Relaxed structures from a DFT study of Ta at the coincidence interface of Ru(0001) with N-terminated WC-type TaN(0001)

They can include metastable forms and reference structures, such as a clean host or a free molecule. Learned potentials proposed many of the starting structures, and made any amorphous part.

A periodic cell (N52Ru95Ta40), relaxed in r2SCAN with the first 42 atoms held:
187
Lattice="10.8172 0 0 -5.4086 9.368 0 -5.4086 3.1227 22.3276" pbc="T T T"
Ta 5.382 3.135 19.034
Ta -2.513 3.827 19.01
Ta 0.411 4.533 19.034
Ta 3.305 5.283 19.022
Ta -4.585 6.02 19.01
Ta -1.65 6.718 19.01
Ta 1.244 7.453 19.029
Ta -6.669 8.159 19.029
Ta -3.723 8.896 19.034
Ta -0.824 9.621 19.022
Ta -8.732 10.321 19.029
Ta -5.82 11.028 19.022
Ta -2.916 11.767 19.061
N -2.916 5.522 20.111
N -0.888 3.342 20.158
N -5.817 4.856 20.158
N -0.02 6.228 20.165
N -4.975 7.676 20.165
N -2.042 8.367 20.158
N -9.161 12.029 20.165
N 2.049 4.13 20.273
N 2.893 6.957 20.268
N 0.831 9.142 20.268
N -7.063 9.834 20.268
N -4.194 10.517 20.273
N -1.194 11.285 20.273
Ru 2.553 5.537 21.945
Ru -0.228 10.146 21.945
Ru -5.663 10.25 21.945
Ru 3.923 3.107 22.012
Ru 1.165 3.283 22.012
Ru -6.988 7.843 22.005
Ru 1.131 7.888 22.005
Ru -8.298 10.202 22.005
Ru -3.017 10.175 22.012
Ru -4.207 3.129 22.051
Ru -1.509 3.239 22.06
Ru -5.596 5.445 22.06
Ru -2.916 5.522 22.095
Ru -0.198 5.599 22.051
Ru -4.342 7.836 22.051
Ru -1.642 7.881 22.06
Ru -2.901 5.52 1.736
Ru 3.85 7.849 1.75
Ru -0.205 0.825 1.785
Ru 2.501 0.833 1.806
Ru 5.224 0.832 1.785
Ru 7.931 0.827 1.751
Ru -1.542 3.176 1.753
Ru 1.156 3.181 1.799
Ru 3.864 3.169 1.797
Ru 6.587 3.164 1.758
Ru -0.2 5.542 1.759
Ru 2.506 5.529 1.788
Ru 5.214 5.513 1.752
Ru -4.272 7.844 1.757
Ru -1.552 7.862 1.75
Ru 1.155 7.873 1.752
Ru -0.168 2.383 3.913
Ru 2.528 2.385 3.923
Ru 5.229 2.389 3.911
Ru 7.946 2.383 3.877
Ru -1.527 4.73 3.864
Ru 1.174 4.729 3.901
Ru 3.874 4.725 3.898
Ru 6.582 4.727 3.863
Ru -2.887 7.079 3.877
Ru -0.179 7.082 3.879
Ru 2.52 7.075 3.902
Ru 5.221 7.066 3.88
Ru -4.232 9.411 3.907
Ru -1.534 9.422 3.904
Ru 1.181 9.419 3.899
Ru 3.882 9.407 3.905
Ru -1.505 3.166 6.038
Ru 6.614 3.163 6.035
Ru -2.864 5.505 6.017
Ru -0.16 5.51 6.036
Ru 5.253 5.503 6.034
Ru -4.22 7.843 6.042
Ru -1.507 7.843 6.034
Ru 1.199 7.848 6.037
Ru 3.895 7.846 6.041
Ru -0.142 10.186 6.04
Ru 2.554 10.186 6.046
Ru 1.191 3.17 6.056
Ru 3.902 3.164 6.054
Ru 2.544 5.515 6.05
Ru -5.565 10.187 6.053
Ru -2.864 10.184 6.095
Ru 7.982 2.372 8.146
Ru -1.494 4.72 8.137
Ru 6.621 4.719 8.134
Ru -2.854 7.059 8.124
Ru -0.125 2.368 8.179
Ru 2.567 2.357 8.195
Ru 5.28 2.365 8.153
Ru 1.223 4.726 8.184
Ru 3.911 4.733 8.175
Ru -0.12 7.055 8.159
Ru 2.562 7.065 8.199
Ru 5.259 7.062 8.158
Ru -4.188 9.409 8.222
Ru -1.491 9.412 8.177
Ru 1.225 9.393 8.182
Ru 3.924 9.399 8.194
Ru 4.003 3.086 10.184
Ru 6.695 3.102 10.195
Ru -1.407 3.21 10.21
Ru 1.265 3.231 10.233
Ru 5.275 5.407 10.227
Ru -2.86 5.506 10.179
Ru -0.149 5.561 10.222
Ru -4.271 7.768 10.222
Ru -1.556 7.819 10.168
Ru -0.062 10.168 10.243
Ru 2.588 5.453 10.326
Ru 3.947 7.799 10.281
Ru 1.17 7.857 10.311
Ru -5.529 10.248 10.3
Ru 2.649 10.216 10.266
Ta -2.744 10.133 10.679
N 2.85 6.97 11.943
N 4.024 1.947 11.997
N 1.996 4.11 12.038
N 0.77 9.143 11.993
N -7.119 9.869 12.018
N 6.97 2.696 12.123
N -0.929 3.353 12.137
N 4.959 4.851 12.114
N -2.946 5.549 12.15
N -0.064 6.22 12.103
N -5.011 7.715 12.102
N -2.148 8.474 12.054
N -4.24 10.554 12.052
Ta 3.262 5.301 13.241
Ta 1.195 7.467 13.236
Ta -6.715 8.181 13.236
Ta 2.02 10.339 13.232
Ta 2.424 2.432 13.291
Ta 5.312 3.135 13.258
Ta -2.563 3.852 13.255
Ta 0.363 4.558 13.26
Ta -4.622 6.038 13.253
Ta -1.698 6.774 13.255
Ta -3.8 8.904 13.311
Ta -0.875 9.632 13.262
Ta -5.878 11.041 13.278
N -3.796 2.652 14.737
N 2.033 4.097 14.74
N 4.941 4.815 14.735
N -2.945 5.54 14.745
N -0.036 6.26 14.731
N 2.868 6.977 14.705
N -5.036 7.697 14.744
N -2.103 8.428 14.745
N 0.798 9.142 14.715
N -7.115 9.85 14.719
N -1.298 11.306 14.739
N -0.874 3.357 14.75
N -4.201 10.577 14.76
Ta 5.372 3.132 16.142
Ta -2.529 3.847 16.136
Ta 0.383 4.568 16.145
Ta 3.293 5.293 16.137
Ta -4.61 6.013 16.136
Ta -1.689 6.735 16.135
Ta 1.219 7.455 16.134
Ta -6.691 8.171 16.136
Ta -0.857 9.62 16.141
Ta 2.05 10.335 16.135
Ta -5.855 11.051 16.149
Ta 2.465 2.411 16.161
Ta -3.771 8.896 16.156
N -3.768 2.641 17.538
N -0.851 3.35 17.538
N 4.955 4.814 17.534
N -2.933 5.529 17.519
N -0.014 6.251 17.537
N -5.017 7.691 17.54
N -2.083 8.421 17.538
N 2.054 4.08 17.563
N 2.883 6.969 17.555
N 0.82 9.139 17.555
N -7.09 9.84 17.557
N -4.169 10.57 17.569
N -1.271 11.302 17.564

A periodic cell (N52Ru95Ta40), relaxed in r2SCAN with the first 42 atoms held:
187
Lattice="10.8172 0 0 -5.4086 9.368 0 -5.4086 3.1227 22.3276" pbc="T T T"
Ta 5.382 3.135 19.034
Ta -2.513 3.827 19.01
Ta 0.411 4.533 19.034
Ta 3.305 5.283 19.022
Ta -4.585 6.02 19.01
Ta -1.65 6.718 19.01
Ta 1.244 7.453 19.029
Ta -6.669 8.159 19.029
Ta -3.723 8.896 19.034
Ta -0.824 9.621 19.022
Ta -8.732 10.321 19.029
Ta -5.82 11.028 19.022
Ta -2.916 11.767 19.061
N -2.916 5.522 20.111
N -0.888 3.342 20.158
N -5.817 4.856 20.158
N -0.02 6.228 20.165
N -4.975 7.676 20.165
N -2.042 8.367 20.158
N -9.161 12.029 20.165
N 2.049 4.13 20.273
N 2.893 6.957 20.268
N 0.831 9.142 20.268
N -7.063 9.834 20.268
N -4.194 10.517 20.273
N -1.194 11.285 20.273
Ru 2.553 5.537 21.945
Ru -0.228 10.146 21.945
Ru -5.663 10.25 21.945
Ru 3.923 3.107 22.012
Ru 1.165 3.283 22.012
Ru -6.988 7.843 22.005
Ru 1.131 7.888 22.005
Ru -8.298 10.202 22.005
Ru -3.017 10.175 22.012
Ru -4.207 3.129 22.051
Ru -1.509 3.239 22.06
Ru -5.596 5.445 22.06
Ru -2.916 5.522 22.095
Ru -0.198 5.599 22.051
Ru -4.342 7.836 22.051
Ru -1.642 7.881 22.06
Ru -2.927 5.526 1.734
Ru -0.232 0.835 1.79
Ru 2.474 0.842 1.8
Ru 5.196 0.839 1.789
Ru 7.903 0.837 1.761
Ru -1.57 3.184 1.754
Ru 1.133 3.189 1.801
Ru 3.838 3.178 1.801
Ru 6.56 3.173 1.76
Ru -0.224 5.55 1.759
Ru 2.479 5.538 1.79
Ru 5.185 5.522 1.752
Ru -4.3 7.852 1.756
Ru -1.578 7.869 1.75
Ru 1.128 7.882 1.751
Ru 3.822 7.859 1.752
Ru -0.23 2.404 3.909
Ru 2.466 2.407 3.928
Ru 5.174 2.407 3.91
Ru 7.887 2.401 3.886
Ru 1.115 4.748 3.905
Ru 3.813 4.742 3.905
Ru 6.523 4.745 3.864
Ru -1.582 4.751 3.863
Ru -2.945 7.094 3.862
Ru -0.236 7.099 3.88
Ru 2.462 7.094 3.912
Ru 5.165 7.084 3.879
Ru -4.292 9.433 3.9
Ru -1.593 9.44 3.899
Ru 1.122 9.44 3.906
Ru 3.821 9.427 3.909
Ru 5.154 0.853 6.045
Ru -1.598 3.194 6.033
Ru 6.509 3.194 6.03
Ru -2.955 5.536 6.012
Ru -0.254 5.542 6.037
Ru 5.156 5.537 6.034
Ru -4.315 7.872 6.034
Ru -1.607 7.875 6.028
Ru 1.104 7.876 6.041
Ru 3.797 7.876 6.044
Ru -0.261 0.849 6.054
Ru 1.094 3.198 6.072
Ru 3.81 3.192 6.067
Ru 2.45 5.543 6.066
Ru -2.967 10.213 6.06
Ru 2.453 10.214 6.068
Ru -1.618 4.759 8.132
Ru 6.496 4.762 8.135
Ru -2.97 7.096 8.13
Ru -0.279 2.401 8.196
Ru 2.436 2.413 8.191
Ru 5.161 2.399 8.191
Ru 7.844 2.414 8.157
Ru 1.093 4.77 8.192
Ru 3.786 4.764 8.186
Ru -0.258 7.101 8.153
Ru 2.441 7.107 8.203
Ru 5.137 7.105 8.152
Ru -4.341 9.441 8.19
Ru -1.614 9.442 8.168
Ru 1.088 9.43 8.18
Ru 3.784 9.454 8.214
Ru 3.807 3.134 10.208
Ru 6.513 3.204 10.22
Ru -1.528 3.281 10.248
Ru 1.119 3.262 10.225
Ru -2.957 5.536 10.178
Ru 5.155 5.459 10.216
Ru -0.266 5.618 10.217
Ru -4.39 7.83 10.213
Ru -1.698 7.921 10.207
Ru -3.065 10.229 10.227
Ru 2.475 5.499 10.329
Ru 3.8 7.797 10.297
Ru 1.035 7.874 10.269
Ru -0.38 10.226 10.339
Ru -5.655 10.262 10.347
Ta 2.372 10.28 10.477
N 0.944 9.199 11.925
N 4.234 1.906 12.013
N 2.092 4.095 12.008
N 2.957 6.942 12.005
N -7.042 9.841 12.014
N -4.14 10.524 12.028
N 7.124 2.525 12.06
N -0.839 3.344 12.116
N 5.04 4.838 12.116
N 0.024 6.199 12.104
N -4.915 7.686 12.124
N -2.015 8.364 12.126
N -2.877 5.507 12.152
Ta 2.538 2.389 13.22
Ta 5.445 3.114 13.24
Ta 3.343 5.271 13.248
Ta 1.285 7.445 13.239
Ta -0.781 9.603 13.249
Ta -2.483 3.808 13.258
Ta 0.452 4.53 13.258
Ta -4.545 5.997 13.263
Ta -1.609 6.71 13.257
Ta -6.626 8.151 13.257
Ta -3.697 8.893 13.264
Ta 2.134 10.302 13.325
Ta -5.784 11.028 13.274
N -3.727 2.63 14.744
N -0.807 3.337 14.739
N 2.102 4.065 14.725
N 5.005 4.798 14.74
N 0.03 6.233 14.736
N 2.928 6.954 14.712
N -4.973 7.682 14.744
N -2.041 8.407 14.743
N 0.857 9.114 14.723
N -7.035 9.829 14.742
N -4.124 10.56 14.731
N -1.224 11.286 14.712
N -2.89 5.509 14.752
Ta 2.514 2.394 16.14
Ta 5.419 3.117 16.138
Ta -2.481 3.831 16.139
Ta 0.434 4.549 16.14
Ta 3.339 5.273 16.136
Ta -4.564 5.999 16.138
Ta -1.643 6.718 16.136
Ta 1.264 7.436 16.137
Ta -6.64 8.155 16.144
Ta -3.721 8.883 16.144
Ta -0.813 9.604 16.139
Ta -5.802 11.037 16.147
Ta 2.098 10.318 16.158
N -3.74 2.634 17.54
N -0.82 3.339 17.537
N 4.984 4.803 17.534
N -2.902 5.518 17.52
N 0.014 6.238 17.538
N -4.986 7.684 17.54
N -2.056 8.412 17.535
N 2.083 4.067 17.559
N 2.91 6.958 17.557
N 0.844 9.126 17.56
N -7.057 9.832 17.562
N -4.138 10.563 17.561
N -1.243 11.294 17.558

A periodic cell (N52Ru95Ta40), relaxed in r2SCAN with the first 42 atoms held:
187
Lattice="10.8172 0 0 -5.4086 9.368 0 -5.4086 3.1227 22.3276" pbc="T T T"
Ta 5.382 3.135 19.034
Ta -2.513 3.827 19.01
Ta 0.411 4.533 19.034
Ta 3.305 5.283 19.022
Ta -4.585 6.02 19.01
Ta -1.65 6.718 19.01
Ta 1.244 7.453 19.029
Ta -6.669 8.159 19.029
Ta -3.723 8.896 19.034
Ta -0.824 9.621 19.022
Ta -8.732 10.321 19.029
Ta -5.82 11.028 19.022
Ta -2.916 11.767 19.061
N -2.916 5.522 20.111
N -0.888 3.342 20.158
N -5.817 4.856 20.158
N -0.02 6.228 20.165
N -4.975 7.676 20.165
N -2.042 8.367 20.158
N -9.161 12.029 20.165
N 2.049 4.13 20.273
N 2.893 6.957 20.268
N 0.831 9.142 20.268
N -7.063 9.834 20.268
N -4.194 10.517 20.273
N -1.194 11.285 20.273
Ru 2.553 5.537 21.945
Ru -0.228 10.146 21.945
Ru -5.663 10.25 21.945
Ru 3.923 3.107 22.012
Ru 1.165 3.283 22.012
Ru -6.988 7.843 22.005
Ru 1.131 7.888 22.005
Ru -8.298 10.202 22.005
Ru -3.017 10.175 22.012
Ru -4.207 3.129 22.051
Ru -1.509 3.239 22.06
Ru -5.596 5.445 22.06
Ru -2.916 5.522 22.095
Ru -0.198 5.599 22.051
Ru -4.342 7.836 22.051
Ru -1.642 7.881 22.06
Ru -2.913 5.514 1.734
Ru 3.839 7.846 1.748
Ru 1.141 7.87 1.749
Ru -0.216 0.823 1.794
Ru 2.49 0.83 1.798
Ru 5.213 0.827 1.788
Ru 7.919 0.825 1.751
Ru -1.558 3.173 1.751
Ru 1.148 3.178 1.798
Ru 3.852 3.166 1.8
Ru 6.579 3.16 1.758
Ru -0.211 5.539 1.758
Ru 2.495 5.525 1.787
Ru 5.202 5.51 1.753
Ru -4.285 7.84 1.755
Ru -1.563 7.858 1.75
Ru -0.195 2.38 3.901
Ru 2.502 2.38 3.927
Ru 5.206 2.382 3.9
Ru 7.924 2.375 3.889
Ru -1.551 4.726 3.862
Ru 1.15 4.724 3.901
Ru 3.846 4.716 3.9
Ru 6.559 4.718 3.864
Ru -2.91 7.067 3.861
Ru -0.202 7.076 3.879
Ru 2.492 7.067 3.897
Ru 5.198 7.06 3.887
Ru -4.261 9.405 3.901
Ru -1.555 9.415 3.898
Ru 1.153 9.413 3.901
Ru 3.859 9.398 3.907
Ru 6.575 3.149 6.041
Ru -1.554 3.152 6.032
Ru 1.16 3.158 6.049
Ru -2.905 5.492 6.016
Ru -0.201 5.501 6.037
Ru 5.213 5.49 6.034
Ru -4.257 7.823 6.03
Ru -1.549 7.833 6.033
Ru 1.155 7.839 6.037
Ru 3.851 7.829 6.036
Ru -2.898 10.18 6.045
Ru 2.503 10.178 6.037
Ru 3.865 3.149 6.065
Ru 2.503 5.502 6.054
Ru -5.614 10.174 6.073
Ru -0.189 10.176 6.053
Ru -1.55 4.708 8.133
Ru 6.569 4.701 8.139
Ru -2.897 7.038 8.132
Ru 5.204 7.044 8.14
Ru 7.934 2.347 8.169
Ru -0.19 2.355 8.179
Ru 2.503 2.356 8.189
Ru 5.223 2.355 8.183
Ru 1.162 4.713 8.185
Ru 3.852 4.709 8.177
Ru -0.185 7.051 8.165
Ru 2.498 7.051 8.19
Ru -4.263 9.379 8.154
Ru -1.535 9.385 8.177
Ru 1.155 9.386 8.196
Ru 3.858 9.374 8.182
Ru 3.897 3.051 10.222
Ru 6.648 3.103 10.221
Ru -1.48 3.21 10.222
Ru 1.231 3.214 10.229
Ru 5.216 5.393 10.216
Ru -2.902 5.487 10.185
Ru -0.201 5.549 10.226
Ru -4.339 7.76 10.193
Ru -1.639 7.855 10.224
Ru -2.933 10.153 10.191
Ru 2.53 5.431 10.315
Ru 3.869 7.72 10.266
Ru 1.109 7.837 10.3
Ru -0.237 10.17 10.312
Ru 2.54 10.188 10.286
Ta -5.606 10.166 10.495
N 4.167 1.953 12.026
N 2.051 4.113 12.026
N 2.91 6.971 11.983
N 0.826 9.153 11.969
N -7.064 9.923 12.035
N -4.233 10.619 12.028
N 7.021 2.685 12.127
N -0.888 3.346 12.142
N 5.002 4.867 12.125
N -0.012 6.223 12.098
N -4.951 7.73 12.106
N -2.068 8.397 12.108
N -2.918 5.537 12.158
Ta 2.487 2.421 13.247
Ta 1.248 7.471 13.236
Ta -6.672 8.185 13.246
Ta -0.833 9.635 13.242
Ta 5.373 3.147 13.263
Ta -2.52 3.846 13.263
Ta 0.409 4.561 13.257
Ta 3.305 5.305 13.25
Ta -4.587 6.046 13.258
Ta -1.654 6.741 13.257
Ta -3.738 8.931 13.267
Ta 2.078 10.334 13.254
Ta -5.838 11.07 13.333
N -3.759 2.647 14.745
N 2.069 4.089 14.73
N 4.97 4.826 14.745
N -0.001 6.258 14.735
N 2.901 6.98 14.711
N -5 7.709 14.738
N -2.076 8.428 14.738
N 0.828 9.142 14.712
N -7.089 9.848 14.74
N -4.154 10.583 14.748
N -1.261 11.308 14.731
N -0.842 3.366 14.761
N -2.92 5.538 14.753
Ta 5.395 3.134 16.144
Ta -2.507 3.849 16.142
Ta 0.41 4.568 16.145
Ta 3.316 5.293 16.138
Ta -4.588 6.018 16.137
Ta -1.666 6.736 16.136
Ta 1.241 7.455 16.134
Ta -6.666 8.173 16.14
Ta -3.745 8.899 16.145
Ta -0.836 9.621 16.137
Ta 2.07 10.335 16.142
Ta 2.492 2.411 16.151
Ta -5.829 11.052 16.161
N -3.754 2.642 17.54
N -0.836 3.352 17.541
N 4.969 4.815 17.536
N -2.919 5.531 17.52
N 0 6.251 17.538
N -5.001 7.695 17.539
N -2.071 8.422 17.535
N 2.068 4.079 17.562
N 2.896 6.97 17.556
N 0.831 9.138 17.556
N -7.077 9.84 17.562
N -4.152 10.571 17.567
N -1.258 11.302 17.561

A periodic cell (N52Ru95Ta40), relaxed in r2SCAN with the first 42 atoms held:
187
Lattice="10.8172 0 0 -5.4086 9.368 0 -5.4086 3.1227 22.3276" pbc="T T T"
Ta 5.382 3.135 19.034
Ta -2.513 3.827 19.01
Ta 0.411 4.533 19.034
Ta 3.305 5.283 19.022
Ta -4.585 6.02 19.01
Ta -1.65 6.718 19.01
Ta 1.244 7.453 19.029
Ta -6.669 8.159 19.029
Ta -3.723 8.896 19.034
Ta -0.824 9.621 19.022
Ta -8.732 10.321 19.029
Ta -5.82 11.028 19.022
Ta -2.916 11.767 19.061
N -2.916 5.522 20.111
N -0.888 3.342 20.158
N -5.817 4.856 20.158
N -0.02 6.228 20.165
N -4.975 7.676 20.165
N -2.042 8.367 20.158
N -9.161 12.029 20.165
N 2.049 4.13 20.273
N 2.893 6.957 20.268
N 0.831 9.142 20.268
N -7.063 9.834 20.268
N -4.194 10.517 20.273
N -1.194 11.285 20.273
Ru 2.553 5.537 21.945
Ru -0.228 10.146 21.945
Ru -5.663 10.25 21.945
Ru 3.923 3.107 22.012
Ru 1.165 3.283 22.012
Ru -6.988 7.843 22.005
Ru 1.131 7.888 22.005
Ru -8.298 10.202 22.005
Ru -3.017 10.175 22.012
Ru -4.207 3.129 22.051
Ru -1.509 3.239 22.06
Ru -5.596 5.445 22.06
Ru -2.916 5.522 22.095
Ru -0.198 5.599 22.051
Ru -4.342 7.836 22.051
Ru -1.642 7.881 22.06
Ru -2.92 5.527 1.734
Ru -0.225 0.836 1.786
Ru 2.481 0.843 1.797
Ru 5.205 0.839 1.787
Ru 7.909 0.839 1.75
Ru -1.566 3.189 1.752
Ru 1.139 3.193 1.799
Ru 3.842 3.181 1.798
Ru 6.565 3.176 1.767
Ru 2.485 5.539 1.788
Ru 5.191 5.523 1.751
Ru -0.22 5.553 1.758
Ru -4.294 7.854 1.755
Ru -1.571 7.871 1.751
Ru 1.134 7.885 1.752
Ru 3.828 7.861 1.751
Ru -0.215 2.408 3.895
Ru 2.478 2.411 3.923
Ru 5.185 2.412 3.905
Ru 7.899 2.407 3.889
Ru 3.827 4.747 3.906
Ru 6.537 4.748 3.867
Ru -1.572 4.754 3.871
Ru 1.128 4.754 3.901
Ru -2.931 7.099 3.862
Ru -0.223 7.106 3.883
Ru 2.473 7.097 3.905
Ru 5.174 7.092 3.879
Ru -4.28 9.438 3.9
Ru -1.578 9.444 3.897
Ru 1.135 9.445 3.912
Ru 3.837 9.43 3.9
Ru 5.19 0.846 6.045
Ru 7.88 0.852 6.04
Ru -1.581 3.206 6.026
Ru 3.825 3.206 6.047
Ru -2.924 5.546 6.003
Ru -0.234 5.55 6.039
Ru 5.168 5.548 6.024
Ru -4.291 7.88 6.031
Ru -1.585 7.884 6.032
Ru 3.817 7.888 6.042
Ru -0.238 0.853 6.053
Ru 2.468 0.852 6.058
Ru 1.116 3.21 6.059
Ru 6.535 3.2 6.06
Ru 2.472 5.551 6.062
Ru 1.122 7.89 6.053
Ru -1.592 4.771 8.135
Ru 6.535 4.782 8.112
Ru -2.943 7.109 8.126
Ru 5.161 7.123 8.143
Ru -0.238 2.415 8.172
Ru 2.458 2.424 8.178
Ru 5.17 2.401 8.164
Ru 7.877 2.417 8.17
Ru 1.121 4.78 8.187
Ru 3.821 4.771 8.184
Ru -0.232 7.114 8.157
Ru 2.468 7.11 8.198
Ru -4.306 9.451 8.188
Ru -1.577 9.454 8.174
Ru 1.121 9.462 8.199
Ru 3.816 9.451 8.199
Ru 3.812 3.154 10.199
Ru -1.476 3.275 10.215
Ru 1.143 3.276 10.22
Ru 5.18 5.484 10.215
Ru -2.918 5.559 10.184
Ru -0.24 5.635 10.217
Ru -4.359 7.833 10.21
Ru -1.679 7.931 10.212
Ru -3.017 10.25 10.223
Ru 2.513 5.497 10.341
Ru 3.821 7.829 10.284
Ru 1.056 7.924 10.277
Ru 2.516 10.241 10.296
Ru -5.634 10.281 10.341
Ta 6.542 3.211 10.355
Ru -0.323 10.205 10.37
N 4.238 1.903 12.029
N 2.071 4.093 12.009
N 2.925 6.927 11.985
N 0.845 9.125 11.992
N -7.046 9.838 11.982
N -4.156 10.517 12.015
N -0.878 3.343 12.127
N 5.067 4.77 12.105
N 0.003 6.177 12.116
N -4.929 7.681 12.112
N -2.03 8.343 12.132
N 7.065 2.621 12.167
N -2.901 5.501 12.165
Ta 2.52 2.382 13.214
Ta 3.342 5.26 13.24
Ta 1.269 7.428 13.234
Ta -6.648 8.145 13.234
Ta -5.804 11.019 13.248
Ta 5.405 3.102 13.319
Ta -2.495 3.816 13.29
Ta 0.436 4.519 13.263
Ta -4.572 6.002 13.269
Ta -1.635 6.698 13.266
Ta -3.712 8.884 13.259
Ta -0.806 9.601 13.257
Ta 2.102 10.291 13.272
N -0.821 3.331 14.748
N 2.091 4.059 14.723
N 4.985 4.799 14.749
N 0.019 6.226 14.74
N 2.917 6.949 14.708
N -4.987 7.68 14.74
N -2.058 8.4 14.748
N 0.849 9.112 14.721
N -7.059 9.823 14.716
N -4.141 10.556 14.725
N -1.248 11.276 14.74
N -3.737 2.617 14.768
N -2.903 5.511 14.762
Ta 2.501 2.389 16.142
Ta -2.491 3.826 16.149
Ta 0.425 4.544 16.142
Ta 3.328 5.272 16.136
Ta -4.575 5.998 16.141
Ta -1.653 6.715 16.141
Ta 1.255 7.433 16.135
Ta -6.651 8.153 16.135
Ta -3.733 8.88 16.142
Ta -0.824 9.599 16.143
Ta 2.088 10.312 16.147
Ta -5.814 11.031 16.14
Ta 5.407 3.112 16.159
N -3.744 2.627 17.546
N -0.824 3.334 17.538
N 4.976 4.804 17.538
N -2.91 5.518 17.523
N 0.01 6.236 17.539
N -4.994 7.683 17.538
N -2.064 8.409 17.537
N 2.077 4.065 17.56
N 2.904 6.958 17.555
N 0.839 9.124 17.558
N -7.065 9.83 17.558
N -4.147 10.56 17.56
N -1.254 11.29 17.564
